HSE predicts that CsRbSiO3 (C2/m) has a calculated E_g of 5.58 eV.